Relaxed structures from a DFT study of these cases:
- tricarbonyl(trimethylenemethane)ruthenium adsorbed on a full inhibitor layer of butylphosphonic acid (bound by BuPO3H2 + OH* → PC4H10O3* + H2O; 3.8 per nm²) on a disordered RuO2 layer on Ru(0001), with 3.8 OH per nm² (a model of ruthenium's native oxide)
- the reaction [C4H11O3P]* + Ru(tmm)(CO)3 → [C4H11O3P]Ru(tmm)(CO)2* + CO (Ru(tmm)(CO)3 = tricarbonyl(trimethylenemethane)ruthenium) at a full inhibitor layer of butylphosphonic acid (bound by BuPO3H2 + OH* → PC4H10O3* + H2O; 3.8 per nm²) on a disordered RuO2 layer on Ru(0001), with 3.8 OH per nm² (a model of ruthenium's native oxide)
- the reaction Ru(tmm)(CO)3 → Ru(tmm)(CO)2* + CO (Ru(tmm)(CO)3 = tricarbonyl(trimethylenemethane)ruthenium) at a full inhibitor layer of butylphosphonic acid (bound by BuPO3H2 + OH* → PC4H10O3* + H2O; 3.8 per nm²) on a disordered RuO2 layer on Ru(0001), with 3.8 OH per nm² (a model of ruthenium's native oxide)
- tricarbonyl(trimethylenemethane)ruthenium adsorbed on a full inhibitor layer of butylphosphonic acid (bound by BuPO3H2 + OH* → PC4H10O3* + H2O; 3.8 per nm²), less one molecule per cell, on a disordered RuO2 layer on Ru(0001), with 3.8 OH per nm² (a model of ruthenium's native oxide)
- the reaction [C4H11O3P]* + Ru(tmm)(CO)3 → [C4H11O3P]Ru(tmm)(CO)2* + CO (Ru(tmm)(CO)3 = tricarbonyl(trimethylenemethane)ruthenium) at a full inhibitor layer of butylphosphonic acid (bound by BuPO3H2 + OH* → PC4H10O3* + H2O; 3.8 per nm²), less one molecule per cell, on a disordered RuO2 layer on Ru(0001), with 3.8 OH per nm² (a model of ruthenium's native oxide)
- the reaction Ru(tmm)(CO)3 → Ru(tmm)(CO)2* + CO (Ru(tmm)(CO)3 = tricarbonyl(trimethylenemethane)ruthenium) at a full inhibitor layer of butylphosphonic acid (bound by BuPO3H2 + OH* → PC4H10O3* + H2O; 3.8 per nm²), less one molecule per cell, on a disordered RuO2 layer on Ru(0001), with 3.8 OH per nm² (a model of ruthenium's native oxide)
- the reaction O-H* + Ru(tmm)(CO)3 → O-Ru(CO)3(tmm·H)* (Ru(tmm)(CO)3 = tricarbonyl(trimethylenemethane)ruthenium) at a full inhibitor layer of butylphosphonic acid (bound by BuPO3H2 + OH* → PC4H10O3* + H2O; 3.8 per nm²), less one molecule per cell, on a disordered RuO2 layer on Ru(0001), with 3.8 OH per nm² (a model of ruthenium's native oxide)

They can include metastable forms and reference structures, such as a clean host or a free molecule. Learned potentials proposed many of the starting structures, and made any amorphous part.

A slab (C31H66O50P6Ru92, net moment 2.3 μB), relaxed in r2SCAN+rVV10 with the first 25 atoms held:
245
Lattice="13.485 0 0 -6.7425 11.6784 0 0 0 32.5" pbc="T T F"
Ru 1.348 0.779 6
Ru 4.045 0.779 6
Ru 6.742 0.779 6
Ru 9.439 0.779 6
Ru 12.136 0.779 6
Ru 0 3.114 6
Ru 2.697 3.114 6
Ru 5.394 3.114 6
Ru 8.091 3.114 6
Ru 10.788 3.114 6
Ru -1.349 5.45 6
Ru 1.348 5.45 6
Ru 4.045 5.45 6
Ru 6.742 5.45 6
Ru 9.439 5.45 6
Ru -2.697 7.786 6
Ru 0 7.786 6
Ru 2.697 7.786 6
Ru 5.394 7.786 6
Ru 8.091 7.786 6
Ru -4.046 10.121 6
Ru -1.349 10.121 6
Ru 1.348 10.121 6
Ru 4.045 10.121 6
Ru 6.742 10.121 6
Ru 5.387 1.557 8.024
Ru 10.795 1.553 8.049
Ru -1.344 3.917 8.034
Ru 1.346 3.891 8.034
Ru 6.742 3.886 8.039
Ru 9.423 3.882 8.006
Ru -2.676 6.233 8.037
Ru -0.026 6.239 8.046
Ru 8.075 6.247 8.043
Ru -4.04 8.541 8.021
Ru 1.35 8.577 8.046
Ru 6.74 8.553 8.016
Ru -5.374 10.92 8.024
Ru -2.697 10.9 8.047
Ru 5.377 10.921 8.038
Ru 0.017 1.544 8.062
Ru 2.688 1.564 8.094
Ru 8.09 1.568 8.077
Ru 4.04 3.892 8.062
Ru 2.722 6.227 8.055
Ru 5.391 6.22 8.066
Ru -1.349 8.577 8.068
Ru 4.067 8.589 8.066
Ru -0.007 10.866 8.065
Ru 2.694 10.876 8.098
Ru 10.725 3.096 10.039
Ru 9.415 5.447 10.029
Ru 1.331 5.508 10.043
Ru 6.785 10.267 10.015
Ru 6.723 0.728 10.109
Ru 5.406 3.083 10.089
Ru -0.053 3.187 10.057
Ru 6.762 5.421 10.112
Ru -2.699 7.783 10.118
Ru -0.004 7.787 10.116
Ru 2.754 7.766 10.104
Ru 8.171 7.806 10.121
Ru -4.05 10.118 10.062
Ru 1.335 0.812 10.238
Ru 4.075 0.862 10.166
Ru 9.472 0.854 10.159
Ru 12.182 0.852 10.169
Ru 2.599 3.147 10.193
Ru 8.057 3.053 10.204
Ru 4.091 5.438 10.168
Ru -1.323 5.468 10.244
Ru 5.405 7.702 10.155
Ru 1.252 10.003 10.199
Ru -1.362 10.092 10.214
Ru 4.227 10.071 10.245
O 2.645 10.751 11.38
O 9.453 2.539 11.557
O -0.78 4.12 11.758
O 9.41 5.178 11.938
O 6.955 0.311 12.03
O 1.189 5.87 12.031
O 4.138 1.257 12.092
O 12.099 1.27 12.127
O 2.146 3.366 12.134
O 6.765 5.24 12.118
O 5.542 7.523 12.103
O 2.976 7.794 12.065
O 8.464 7.775 12.137
O 5.071 10.044 12.131
O -2.346 10.123 12.056
O 1.312 1.026 12.242
Ru 6.791 8.981 12.196
Ru 6.506 11.427 12.29
Ru -3.903 11.481 12.251
Ru 6.901 2.143 12.426
Ru 4.056 3.251 12.371
O 4.109 5.276 12.429
Ru -0.251 7.348 12.633
Ru -2.926 8.157 12.669
Ru -2.285 5.364 12.79
Ru 1.902 9.3 12.786
O -5.434 10.315 12.761
Ru -0.507 10.337 12.865
Ru 0.669 4.29 13.135
Ru 8.156 6.015 13.207
O 5.674 3.084 13.295
Ru 2.637 6.358 13.296
Ru 8.876 2.679 13.542
Ru 5.691 6.183 13.466
O 10.029 1.184 13.636
O 10.809 3.656 13.619
O -1.289 8.613 13.621
O -0.609 5.701 13.764
O -3.426 6.611 13.775
O 1.274 7.709 13.81
Ru 11.75 1.976 13.967
O -0.128 2.896 14.041
O 0.97 10.337 13.98
O 8.271 4.372 14.083
O 5.677 0.134 14.242
O 3.473 9.491 14.206
O -3.508 11.285 14.279
O 12.568 0.108 14.428
O 7.13 7.088 14.405
O 2.056 4.781 14.624
O 4.079 7.033 14.572
H 2.04 0.02 15.01
P 4.379 0.407 14.999
O 5.688 4.877 15.016
O 4.044 1.889 15.087
H 3.029 11.293 15.161
P 3.807 8.449 15.287
O 7.032 9.803 15.349
O 8.54 2.232 15.495
H -3.041 9.067 15.465
O 1.308 0.403 15.614
H 6.131 9.203 15.644
P 6.733 11.285 15.596
H 2.828 2.51 15.834
O 11.087 2.144 15.909
H -1.08 7.563 15.907
H -0.539 4.179 15.961
H 5.069 2.743 16.093
O 5.035 8.761 16.097
H 1.689 9.08 16.077
O 2.931 11.651 16.066
P 9.703 1.543 16.234
P 1.831 4.478 16.17
H -0.772 9.961 16.212
H 8.266 4.606 16.305
H -2.586 6.748 16.306
H 1.92 7.348 16.274
O 2.094 2.964 16.358
C 2.399 8.316 16.407
P 5.939 4.705 16.5
C -2.643 8.926 16.477
H -0.095 5.759 16.597
C -1.941 7.584 16.58
C 0.126 4.69 16.658
C -2.247 11.46 16.679
O 5.584 3.204 16.818
H 7.458 7.117 16.823
C -1.678 10.052 16.825
O 2.676 5.382 17.005
C 7.603 4.97 17.093
H -3.513 8.965 17.145
H -3.237 11.552 17.136
H 5.138 0.509 17.188
H 4.057 5.545 17.196
H 4.996 11.181 17.197
C 6.024 11.545 17.211
H 12.752 0.947 17.383
O 5.078 5.636 17.383
H 9.014 6.551 17.384
C 7.935 6.413 17.509
H -1.574 7.422 17.598
H 7.255 1.523 17.837
H -2.204 3.93 17.788
H 7.714 4.281 17.937
C 2.761 8.524 17.875
H -1.355 9.922 17.864
C 9.394 1.716 17.98
H 3.186 9.525 18.002
H 8.091 0.003 18.125
H 0.149 3.096 18.108
C -0.099 4.163 18.081
H 6.767 9.739 18.117
H -5.56 11.065 18.114
H 9.395 2.786 18.207
H 3.539 7.817 18.179
C 6.872 10.818 18.265
C 8.075 1.064 18.399
H 0.72 8.979 18.376
H 10.245 1.278 18.51
C -1.538 4.36 18.543
H -1.768 5.429 18.58
H 1.196 7.327 18.724
H 0.587 4.655 18.779
C 1.54 8.368 18.773
C 7.567 6.757 18.953
O 2.539 1.411 19.05
H 6.496 6.602 19.108
H 7.751 7.826 19.102
H 3.037 5.118 19.255
H 5.191 3.904 19.495
H 4.308 11.146 19.458
C 6.475 11.181 19.694
H -0.195 0.589 19.824
H 5.658 0.995 19.793
C 7.813 1.198 19.892
C 2.758 2.097 19.94
H 11.923 2.662 19.896
C -1.793 3.731 19.905
H 8.185 4.899 19.92
H 9.442 6.135 19.855
C 8.368 5.975 19.987
H 5.004 9.612 19.957
H -0.223 11.146 20.025
C 5.084 10.695 20.08
H 7.789 2.261 20.162
H 10.651 3.844 20.217
C 1.827 8.768 20.213
C 6.508 0.527 20.297
C 3.014 5.205 20.334
H 2.087 9.828 20.277
H 7.211 10.744 20.376
H 8.65 0.761 20.45
C 5.108 4.026 20.569
H 2.67 8.203 20.617
H -1.169 4.191 20.674
H 2.243 5.845 20.748
H 0.964 8.599 20.862
H 8.106 6.278 21.003
C 4.216 5.02 21.083
H 4.851 10.936 21.119
H 5.977 3.757 21.157
H 6.337 0.592 21.371
Ru 3.183 3.242 21.412
C 1.452 3.262 22.222
C 3.922 1.892 22.543
C 4.046 5 22.504
O 0.421 3.306 22.719
H 3.301 5.648 22.948
H 4.896 4.754 23.128
O 4.386 1.112 23.241

A slab (C31H66O50P6Ru92, net moment 4.7 μB), relaxed in r2SCAN+rVV10 with the first 25 atoms held:
245
Lattice="13.485 0 0 -6.7425 11.6784 0 0 0 32.5" pbc="T T F"
Ru 1.348 0.779 6
Ru 4.045 0.779 6
Ru 6.742 0.779 6
Ru 9.439 0.779 6
Ru 12.136 0.779 6
Ru 0 3.114 6
Ru 2.697 3.114 6
Ru 5.394 3.114 6
Ru 8.091 3.114 6
Ru 10.788 3.114 6
Ru -1.349 5.45 6
Ru 1.348 5.45 6
Ru 4.045 5.45 6
Ru 6.742 5.45 6
Ru 9.439 5.45 6
Ru -2.697 7.786 6
Ru 0 7.786 6
Ru 2.697 7.786 6
Ru 5.394 7.786 6
Ru 8.091 7.786 6
Ru -4.046 10.121 6
Ru -1.349 10.121 6
Ru 1.348 10.121 6
Ru 4.045 10.121 6
Ru 6.742 10.121 6
Ru 5.386 1.555 8.026
Ru -1.344 3.915 8.036
Ru 1.345 3.89 8.032
Ru 6.738 3.89 8.034
Ru 9.429 3.888 8.001
Ru -2.676 6.233 8.034
Ru -0.027 6.242 8.038
Ru -4.04 8.538 8.02
Ru 1.354 8.58 8.048
Ru 6.74 8.553 8.013
Ru -5.376 10.918 8.027
Ru -2.695 10.896 8.047
Ru 5.38 10.919 8.045
Ru 0.012 1.544 8.06
Ru 10.795 1.549 8.056
Ru 2.686 1.563 8.094
Ru 8.096 1.553 8.066
Ru 4.032 3.898 8.054
Ru 2.725 6.235 8.055
Ru 5.399 6.214 8.07
Ru 8.073 6.243 8.053
Ru -1.345 8.581 8.071
Ru 4.068 8.586 8.069
Ru -0.009 10.872 8.076
Ru 2.697 10.877 8.09
Ru 10.718 3.092 10.045
Ru 9.427 5.45 10.036
Ru 1.329 5.509 10.032
Ru 6.788 10.258 10.028
Ru 6.729 0.742 10.107
Ru 4.076 0.859 10.15
Ru 5.378 3.103 10.071
Ru 8.06 3.056 10.142
Ru -0.051 3.186 10.06
Ru 6.761 5.38 10.129
Ru -2.692 7.789 10.115
Ru 0.003 7.786 10.116
Ru 2.765 7.765 10.119
Ru 8.178 7.808 10.122
Ru -4.051 10.108 10.064
Ru 1.325 0.814 10.212
Ru 9.463 0.856 10.162
Ru 12.186 0.852 10.177
Ru 2.611 3.151 10.19
Ru 4.096 5.438 10.162
Ru -1.322 5.455 10.227
Ru 5.414 7.69 10.154
Ru 1.247 10.015 10.209
Ru -1.358 10.106 10.24
Ru 4.229 10.056 10.251
O 2.649 10.766 11.373
O 9.422 2.531 11.557
O -0.707 4.154 11.772
O 9.449 5.184 11.947
O 1.187 5.899 12.015
O -2.329 10.194 12.045
O 6.944 0.618 12.062
O 4.096 1.22 12.067
O 12.099 1.27 12.136
O 2.171 3.367 12.134
O 5.606 7.416 12.08
O 2.983 7.735 12.077
O 8.496 7.783 12.112
O 5.052 9.98 12.141
O 1.273 0.997 12.221
O 6.833 4.966 12.228
Ru 6.793 8.937 12.201
Ru -3.936 11.468 12.245
Ru 6.463 11.392 12.305
Ru 4.07 3.206 12.39
Ru 7.005 2.513 12.463
O 4.137 5.219 12.463
Ru -0.215 7.403 12.627
Ru -2.885 8.223 12.648
Ru -2.232 5.404 12.776
Ru 1.906 9.284 12.76
O -5.47 10.299 12.765
Ru -0.46 10.519 12.818
Ru 0.731 4.353 13.158
Ru 8.198 5.994 13.212
Ru 2.618 6.309 13.304
O 5.534 2.876 13.429
Ru 5.746 6.075 13.464
O -1.228 8.724 13.545
Ru 8.912 2.742 13.594
O 10.87 3.671 13.587
O 10.067 1.237 13.685
O -3.378 6.67 13.739
O -0.576 5.764 13.765
O 1.281 7.731 13.822
O 1.02 10.429 13.905
Ru 11.797 2.01 13.966
O -0.067 2.935 14.036
O 8.46 4.456 14.237
O 3.468 9.434 14.192
O 5.658 0.123 14.298
O 7.126 7.114 14.332
O -3.526 11.243 14.277
O 12.584 0.124 14.45
O 4.102 6.975 14.519
O 2.11 4.728 14.68
P 4.347 0.344 15.043
O 5.834 4.791 15.018
H -4.708 11.665 15.022
O 3.975 1.81 15.199
H 3.056 11.329 15.158
P 3.819 8.385 15.259
H -2.984 8.999 15.405
O 7.031 9.798 15.368
O 8.612 2.261 15.543
O 1.321 0.375 15.645
H 6.146 9.185 15.636
P 6.734 11.279 15.62
H -1.004 7.512 15.779
O 11.159 2.174 15.921
H 2.742 2.422 15.909
H -0.561 4.251 15.959
H 4.962 2.691 16.139
O 5.043 8.705 16.066
H 1.698 8.983 16.065
O 3.001 11.667 16.073
P 1.821 4.427 16.216
H 8.47 6.434 16.224
H -2.481 6.655 16.214
H -0.737 9.921 16.185
P 9.781 1.558 16.255
H 1.951 7.256 16.265
O 2.002 2.904 16.4
C 2.421 8.229 16.391
C -2.581 8.829 16.41
P 5.943 4.637 16.524
C -1.849 7.505 16.473
H -0.044 5.79 16.64
H 8.168 4.024 16.69
C 0.119 4.711 16.677
C -2.262 11.349 16.702
C -1.644 9.962 16.801
O 5.477 3.174 16.857
O 2.687 5.287 17.078
H -3.449 8.828 17.079
H 5.094 0.41 17.23
C 7.574 4.756 17.236
H 4.06 5.51 17.187
H 4.987 11.177 17.201
H -3.255 11.389 17.16
C 6.011 11.547 17.226
O 5.087 5.643 17.323
C 8.29 6.11 17.251
H 12.728 0.952 17.378
H -1.449 7.347 17.479
H 6.67 7.507 17.523
H 9.278 5.931 17.694
H 7.336 1.528 17.841
H -2.271 4.107 17.797
H -1.32 9.802 17.836
C 2.793 8.448 17.856
C 9.477 1.712 18.004
C 7.602 7.233 18.021
H 8.252 8.111 17.962
H 3.215 9.452 17.974
H 8.163 0.005 18.135
H 0.007 3.081 18.082
C -0.152 4.165 18.085
H 9.484 2.777 18.246
H 3.576 7.746 18.159
H 6.72 9.769 18.206
H -5.586 11.074 18.161
H 7.438 4.375 18.257
C 6.841 10.849 18.312
C 8.15 1.066 18.41
H 0.758 8.911 18.375
H 10.322 1.259 18.532
C -1.569 4.468 18.556
H -1.711 5.551 18.611
H 1.229 7.254 18.71
H 0.57 4.579 18.797
C 1.578 8.293 18.761
O 2.543 1.349 18.934
H 2.919 5.078 19.336
H 5.07 3.881 19.534
C 7.328 6.905 19.483
H 4.271 11.141 19.453
H 6.575 6.121 19.584
C 6.431 11.274 19.721
H -0.264 0.689 19.797
H 5.719 1.013 19.781
C 7.875 1.2 19.901
C 2.709 2.004 19.858
H 11.76 2.765 19.898
C -1.87 3.849 19.913
H 8.238 6.573 19.994
H 6.952 7.78 20.018
H -0.177 11.158 20.019
H 5.008 9.683 20.093
C 5.051 10.775 20.125
H 7.856 2.263 20.173
H 10.586 4.042 20.227
C 1.877 8.681 20.203
C 6.561 0.538 20.292
H 2.151 9.738 20.271
C 2.877 5.104 20.418
H 7.173 10.889 20.428
H 8.702 0.755 20.466
C 4.983 3.947 20.613
H 2.714 8.101 20.599
H -1.21 4.253 20.683
H 2.091 5.709 20.856
H 1.016 8.519 20.854
H 4.789 11.094 21.136
H 5.856 3.661 21.189
C 4.072 4.897 21.173
H 6.38 0.604 21.365
Ru 3.068 3.085 21.392
C 1.321 3.014 22.166
C 3.815 1.694 22.466
O 0.276 2.99 22.634
C 3.887 4.797 22.588
O 4.278 0.883 23.129
H 3.126 5.409 23.058
H 4.734 4.531 23.208

A slab (C24H60O47P6Ru91, net moment 3.8 μB), relaxed in r2SCAN+rVV10 with the first 25 atoms held:
228
Lattice="13.485 0 0 -6.7425 11.6784 0 0 0 30" pbc="T T F"
Ru 1.348 0.779 6
Ru 4.045 0.779 6
Ru 6.742 0.779 6
Ru 9.439 0.779 6
Ru 12.136 0.779 6
Ru 0 3.114 6
Ru 2.697 3.114 6
Ru 5.394 3.114 6
Ru 8.091 3.114 6
Ru 10.788 3.114 6
Ru -1.349 5.45 6
Ru 1.348 5.45 6
Ru 4.045 5.45 6
Ru 6.742 5.45 6
Ru 9.439 5.45 6
Ru -2.697 7.786 6
Ru 0 7.786 6
Ru 2.697 7.786 6
Ru 5.394 7.786 6
Ru 8.091 7.786 6
Ru -4.046 10.121 6
Ru -1.349 10.121 6
Ru 1.348 10.121 6
Ru 4.045 10.121 6
Ru 6.742 10.121 6
Ru 5.387 1.558 8.024
Ru -1.344 3.915 8.035
Ru 1.347 3.889 8.034
Ru 6.742 3.885 8.039
Ru 9.423 3.882 8.005
Ru -2.677 6.233 8.035
Ru -0.027 6.239 8.042
Ru 8.075 6.247 8.042
Ru -4.04 8.541 8.02
Ru 1.351 8.576 8.046
Ru 6.74 8.554 8.015
Ru -5.375 10.92 8.023
Ru -2.697 10.9 8.048
Ru 5.377 10.921 8.041
Ru 0.017 1.544 8.062
Ru 2.688 1.565 8.096
Ru 8.091 1.568 8.076
Ru 10.795 1.552 8.05
Ru 4.04 3.892 8.064
Ru 2.724 6.229 8.055
Ru 5.391 6.219 8.065
Ru -1.349 8.577 8.068
Ru 4.066 8.589 8.067
Ru -0.008 10.867 8.063
Ru 2.694 10.876 8.097
Ru 10.726 3.096 10.037
Ru 9.418 5.446 10.027
Ru 1.326 5.506 10.034
Ru 6.786 10.266 10.019
Ru 6.725 0.727 10.107
Ru 5.405 3.084 10.091
Ru -0.052 3.19 10.06
Ru 6.762 5.419 10.11
Ru -2.698 7.784 10.117
Ru -0.007 7.787 10.116
Ru 2.758 7.764 10.114
Ru 8.169 7.807 10.119
Ru -4.051 10.115 10.062
Ru 1.338 0.812 10.235
Ru 4.078 0.86 10.165
Ru 9.473 0.851 10.16
Ru 12.185 0.854 10.169
Ru 8.059 3.054 10.203
Ru 2.606 3.151 10.201
Ru 4.092 5.437 10.169
Ru -1.327 5.455 10.231
Ru 5.404 7.699 10.155
Ru 1.251 10.004 10.196
Ru -1.361 10.095 10.211
Ru 4.224 10.067 10.248
O 2.643 10.749 11.376
O 9.456 2.54 11.557
O -0.732 4.144 11.776
O 9.425 5.186 11.936
O 6.96 0.315 12.028
O 1.16 5.886 12.015
O 4.139 1.239 12.095
O 12.116 1.285 12.126
O 2.162 3.37 12.139
O 6.771 5.223 12.117
O 5.54 7.511 12.099
O 2.955 7.734 12.076
O 8.467 7.776 12.131
O 5.067 10.041 12.136
O -2.343 10.124 12.053
O 1.314 1.019 12.239
Ru 6.786 8.975 12.198
Ru 6.502 11.425 12.294
Ru -3.906 11.47 12.251
Ru 6.914 2.147 12.428
Ru 4.068 3.229 12.387
O 4.113 5.244 12.423
Ru -0.262 7.365 12.64
Ru -2.928 8.167 12.671
Ru -2.265 5.38 12.79
Ru 1.89 9.262 12.77
O -5.444 10.31 12.768
Ru -0.5 10.339 12.859
Ru 0.71 4.336 13.162
Ru 8.16 6.015 13.198
O 5.687 3.067 13.318
Ru 2.593 6.301 13.299
Ru 8.888 2.68 13.543
Ru 5.688 6.166 13.456
O 10.056 1.193 13.637
O 10.834 3.664 13.602
O -1.296 8.627 13.631
O -0.604 5.723 13.785
O -3.423 6.617 13.773
O 1.252 7.703 13.821
Ru 11.772 2.001 13.955
O -0.09 2.926 14.047
O 0.983 10.334 13.961
O 8.285 4.372 14.075
O 5.678 0.119 14.242
O 3.466 9.454 14.174
O -3.508 11.258 14.28
O 12.582 0.124 14.432
O 7.117 7.106 14.371
O 4.053 6.994 14.531
O 2.103 4.716 14.671
H 2.046 0.005 15.012
P 4.375 0.395 14.989
O 5.689 4.889 15.027
O 4.028 1.875 15.056
H 3.046 11.316 15.139
P 3.793 8.412 15.257
O 7.023 9.808 15.37
O 8.558 2.226 15.496
H -3.003 9.063 15.493
O 1.321 0.396 15.621
H 6.127 9.202 15.633
P 6.736 11.294 15.602
O 11.106 2.17 15.901
H 2.844 2.491 15.87
H -1.006 7.598 15.936
H 5.116 2.717 16.041
H -0.502 4.142 15.993
O 5.027 8.716 16.06
H 1.689 9.067 16.057
O 2.974 11.657 16.052
P 9.731 1.549 16.228
P 1.867 4.453 16.223
H 1.89 7.329 16.224
H -0.745 9.995 16.231
H 8.29 4.558 16.292
H -2.5 6.755 16.323
O 2.148 2.942 16.443
C 2.385 8.285 16.376
P 5.965 4.668 16.5
C -2.598 8.931 16.502
H -0.069 5.728 16.625
C -1.871 7.602 16.604
C 0.155 4.66 16.692
H 7.388 7.092 16.727
C -2.242 11.473 16.679
O 5.658 3.146 16.762
C -1.652 10.076 16.843
O 2.697 5.378 17.045
C 7.632 4.961 17.062
H -3.235 11.556 17.135
H 5.134 0.539 17.174
H 9.006 6.606 17.163
H -3.464 8.955 17.176
H 5.02 11.131 17.204
C 6.02 11.567 17.211
H 12.668 0.97 17.349
H 4.078 5.469 17.269
O 5.107 5.545 17.436
C 7.95 6.432 17.391
H -1.506 7.441 17.623
H 7.298 1.47 17.834
H -2.196 4.006 17.843
C 2.746 8.458 17.848
H 7.751 4.324 17.945
H -1.328 9.962 17.883
C 9.431 1.708 17.978
H 3.182 9.451 17.998
H 0.134 3.064 18.138
C -0.075 4.139 18.116
H 3.511 7.733 18.137
H 6.947 9.854 18.128
H 1.421 11.649 18.142
H 9.419 2.777 18.21
H -5.558 11.316 18.185
C 6.907 10.935 18.291
C 8.125 1.034 18.403
H 0.732 8.98 18.385
H 10.292 1.279 18.5
C -1.5 4.391 18.597
H 1.121 7.282 18.6
H -1.678 5.468 18.654
C 1.516 8.296 18.731
H 0.636 4.606 18.806
C 7.691 6.818 18.846
H 7.827 7.901 18.938
H 6.647 6.614 19.097
H 4.262 11.019 19.39
H 9.669 6.335 19.596
C 6.41 11.22 19.707
H 5.709 0.909 19.766
H 8.496 5.037 19.816
C 8.622 6.123 19.832
H 5.067 9.523 19.842
H 13.12 0.626 19.866
C 7.854 1.183 19.894
H 11.86 2.668 19.909
C -1.771 3.751 19.951
C 5.054 10.602 20.017
H -0.133 11.098 20.071
H 7.802 2.248 20.15
C 1.816 8.557 20.201
C 6.563 0.487 20.302
H 10.693 3.938 20.291
H 2.176 9.579 20.351
H 7.151 10.832 20.413
H 8.698 0.771 20.461
H 2.591 7.879 20.567
H -1.091 4.143 20.712
H 0.93 8.421 20.824
H 8.435 6.45 20.856
H 4.768 10.772 21.056
H 6.37 0.589 21.371
